{"compound": "La₃FeSiS₇", "space_group": "No. 173", "system": "(112̄0) slab, La-terminated, with La and S beneath, from the bulk band edges", "method": "r2SCAN", "ionization potential (IP) [eV]": 2.5}
{"compound": "TiVO4", "space_group": "C2/m", "system": "(001) surface, ending in O over VO, from the bulk band edges", "method": "r2SCAN+U", "electron affinity [eV]": 5.8}
{"compound": "perovskite MnVO₃", "space_group": "No. 62", "method": "r2SCAN+U", "calculated band gap Eg [eV]": 0.4}
{"compound": "HgCdTe₂", "space_group": "No. 115", "system": "(001) slab, terminated by half a plane of Hg, with Te beneath, from the bulk band edges", "method": "r2SCAN+rVV10", "ionization potential (IP) [eV]": 5.1}
{"compound": "Er3FeSi3", "space_group": "C2/m", "system": "(010) surface, ending in Er3FeSi3 over Er3FeSi3", "method": "r2SCAN", "outward shift δz of outer Er atoms with respect to mid-slab [angstrom]": -0.03, "outward shift δz of outer Si atoms with respect to mid-slab [angstrom]": -0.02, "outward shift δz of outer Fe atoms with respect to mid-slab [angstrom]": -0.11}
{"compound": "ScFe4Si2", "space_group": "Pnnm", "system": "(100) surface, ending in half a plane of Sc over Fe", "method": "r2SCAN", "outward shift δz of outer Sc atoms with respect to mid-slab [angstrom]": -0.28}
{"compound": "Cs2B12H12", "space_group": "Fm-3", "system": "(110) surface, ending in H over 2 H, B and B2H2, from the bulk band edges", "method": "r2SCAN", "electron affinity [eV]": 1.5}
{"compound": "ZrTe2Br2", "space_group": "C2/m", "method": "r2SCAN+rVV10", "volume per atom [Å³/atom]": 31}
{"compound": "FeNb₂S₄", "space_group": "No. 164", "method": "r2SCAN+rVV10", "volume per atom [Å³/atom]": 17}
{"compound": "Nb(S₂)(P₂S₆)", "space_group": "No. 64", "system": "(111) slab, S-terminated, with 2 S beneath", "method": "r2SCAN+rVV10", "outward shift δz of outer S atoms with respect to mid-slab [angstrom]": 0.19}
{"compound": "Nb₉O₂₁(PO₄)", "space_group": "No. 82", "system": "(120) slab, O-terminated, with O, O, O and O beneath, from the bulk band edges", "method": "HSE06", "electron affinity [eV]": 5.4}
{"compound": "zircon-type ZrSiO₄", "system": "interstitial iron (Feᵢ) diffusion, neutral, unpaired electrons: 2", "method": "r2SCAN", "remark": "this method missed its lab check", "Em along [0 0 1] [eV]": 0.40}
{"compound": "LaBi₃Se₆", "space_group": "No. 11", "system": "Sn_Bi defect, Wyckoff 2e, x = 0.6, y = 0.25, z = 0.15", "method": "r2SCAN+rVV10 with HSE06 band edges", "no-phonon line energy for electron trapping by the defect in charge state 0 [eV]": 0.94, "Franck-Condon shift dFC for capture of an electron by a center of charge 0 [eV]": 0.24, "avg. phonon energy (e⁻ capture at q = 0) [meV]": 18, "Huang–Rhys factor (lower bound) for electron capture in the 0 charge state": 13.8, "classical electron capture barrier for charge state 0 [eV]": 0.49, "PL peak position for radiative electron capture by the 0 charge state [eV]": 0.69}
{"compound": "HgZnSe2", "space_group": "I-42d", "system": "F on Se's site, in the growth that favours it most", "method": "r2SCAN+rVV10 with HSE06 band edges", "remark": "further charges may be stable", "E_f(q = +1, EF = E_VBM) [eV]": 0.27, "E_f(q = -1, EF = E_VBM) [eV]": 2.10}
{"compound": "beta-Si3N4", "space_group": "P63/m", "system": "Al on Si's site", "method": "r2SCAN", "(0/-) acceptor level above the valence band [eV]": 0.18}
{"compound": "Sc₅Si₁.₅Sn₁.₅", "space_group": "No. 193", "system": "random substitutional alloy", "method": "r2SCAN", "formation enthalpy [eV per atom]": -0.8}
{"compound": "CuPt₂S₄", "space_group": "No. 10", "method": "r2SCAN", "formation enthalpy [eV per atom]": -0.4}
{"compound": "CdInPSe", "space_group": "No. 160", "system": "(112̄0) slab, CdInPSe-terminated, with CdInPSe beneath, from the bulk band edges", "method": "HSE06", "electron affinity [eV]": 4.5}
{"compound": "Nb₄GaC₃", "space_group": "No. 194", "system": "(101̄0) slab, terminated by Ga (out of Nb₂GaC₂), with 2 Nb (out of Nb₄C₂), 2 C (out of Nb₂GaC₂), Nb₂Ga (out of Nb₂GaC₂), Nb₂C₂ (out of Nb₄C₂), Nb₂C₂ (out of Nb₂GaC₂) and Nb₂GaC₂ beneath", "method": "r2SCAN", "surface energy [J/m²]": 2.2}
{"compound": "TlPt2Se3", "space_group": "P-3m1", "system": "Br on Se's site, in the growth that favours it most", "method": "r2SCAN with HSE06 band edges", "remark": "further charges may be stable", "formation energy ΔEf with the Fermi level at the center of the bandgap [eV]": 1.29}
{"compound": "SrCa3O4", "space_group": "Pm-3m", "system": "Cl on O's site, site 1b at 0.5 0.5 0.5", "method": "r2SCAN with HSE06 band edges", "(+/0) donor level above the valence band [eV]": 5.00, "(+/0) donor level below the conduction band [eV]": 0.03}
{"compound": "NbS₃-I", "space_group": "No. 2", "system": "O_S defect, 2i site at (0.38, 0.38, 0.19)", "method": "r2SCAN+rVV10 with HSE06 band edges", "number of unpaired spins in charge state +2": 0.00, "number of unpaired spins in charge state +1": 1, "number of unpaired spins in charge state 0": 0.00, "number of unpaired spins in charge state -1": 1}
{"compound": "alpha-quartz SiO2", "space_group": "P3221", "system": "C on O's site next to interstitial Na", "method": "HSE06", "remark": "C_O–Na_i(+3) may not be converged; the host may rearrange around C_O–Na_i(+3)", "magnetic moment (q = +3) [Bohr magnetons]": 0}
{"compound": "Sr₃Ga₃N₅", "space_group": "No. 2", "system": "(100) slab, N-terminated, with 2 Sr beneath", "method": "r2SCAN", "calculated Eg,surf [eV]": 1.57}
{"compound": "diamond cubic Si", "space_group": "No. 227", "system": "C_Si defect", "method": "HSE06", "magnetic moment (q = 0) [Bohr magnetons]": 0}
{"compound": "InAl₃P₄", "space_group": "No. 215", "system": "V_In defect", "method": "r2SCAN with HSE06 band edges", "remark": "further charges may be stable", "(3+/0) transition level above the valence band [eV]": 0.90, "(3+/0) transition level below the conduction band [eV]": 1.51, "(0/-) acceptor level above the valence band [eV]": 0.96, "(0/-) acceptor level below the conduction band [eV]": 1.45, "(2-/3-) triple acceptor level above the valence band [eV]": 1.83, "(2-/3-) triple acceptor level below the conduction band [eV]": 0.58}
{"compound": "CaCu4Al8", "space_group": "I4/mmm", "system": "(110) surface, ending in half a plane of CaCu2 over 2 Al", "method": "r2SCAN", "E_vac − EF [eV]": 3.4}
{"compound": "Ca4Ru2O9", "space_group": "P21/c", "system": "(10-1) surface, ending in CaO0.5 (out of Ca3O) over half a plane of O, 3 O, CaRu2, 3 O, O and Ca3O, from the bulk band edges", "method": "HSE06", "ionization potential (IP) [eV]": 5.3}
{"compound": "UIrGa5", "space_group": "P4/mmm", "system": "(100) surface, ending in 3 Ga over UIrGa2", "method": "r2SCAN", "E_vac − EF [eV]": 4.7}
{"compound": "Sn2SeS3", "space_group": "P-1", "method": "r2SCAN+rVV10", "depth of the monolayer valence band maximum below the vacuum level [eV]": 6.81, "monolayer electron affinity [eV]": 5.23, "layer height h from lowest to highest nucleus [angstrom]": 3.24, "layer strain upon isolation from the bulk [%]": -0.2, "bulk layer spacing d [angstrom]": 6.13, "shortest interlayer contact [angstrom]": 3.65}
{"compound": "CaZrGeO5", "space_group": "P-1", "system": "(10-2) surface, ending in O over O and O, from the bulk band edges", "method": "r2SCAN", "electron affinity [eV]": 3.6}
{"compound": "Y₂WO₆", "space_group": "No. 19", "system": "Oᵢ defect", "method": "r2SCAN with HSE06 band edges", "(2+/+) double donor level above the valence band [eV]": 1.25, "(2+/+) double donor level below the conduction band [eV]": 3.74, "(+/0) donor level above the valence band [eV]": 1.68, "(+/0) donor level below the conduction band [eV]": 3.30, "(0/2-) transition level above the valence band [eV]": 2.61, "(0/2-) transition level below the conduction band [eV]": 2.37}